According to r2SCAN+D3(BJ), Ta2Se (P4/nmm) (+3% biaxial strain in the (001) plane, other dimensions held) has a ⟨dNN⟩ of 2.738 Å, a d_min(Se–first shell) of 2.717 Å and a longest Se bond length in the first coordination shell of 2.781 Å.